First-principles data

We ran PBEsol on Cu4MnTe4 in I-42m and found that its magnetization M is 0.35 μB/atom.